Calculated properties

| Formula | Case | Theory | ECN of Ba | Average length of bonds to Ba [Å] | ECN of Hf | Average length of bonds to Hf [Å] | ECN of O | Average length of bonds to O [Å] |
|---|---|---|---|---|---|---|---|---|
| polar orthorhombic (Pca21) HfO2 with Ba on 6.25% of the cation sites and compensating vacancies on 3.12% of the O sites | (111) film at 0% biaxial strain, one quasi-random Hf30Ba2O62 cell | r2SCAN+rVV10 | 6.7 | 2.599 | 6.5 | 2.125 | 3.2 | 2.126 |